First-principles data

Ti6AlCdP in P-62c; r²SCAN+rVV10 (remark: doubtful: it includes the strain energy of another functional's geometry); formation enthalpy -0.46 eV per atom